First-principles data

| crystal | space group | functional | result |
|---|---|---|---|
| orthorhombic ZrSrBaO4 | Cmme | r2SCAN | magnetization M 0.00 Bohr magnetons per atom |
| monoclinic PdFe2S4 | P2/c | r2SCAN+rVV10 | enthalpy of formation -0.42 eV atom⁻¹ |
| monoclinic calcium metaborate | P2_1/c | HSE06 | calculated lowest direct bandgap 8.49 eV |
| Sr3ZrSe5 | Fmmm | r2SCAN | enthalpy of formation -2.07 eV atom⁻¹ |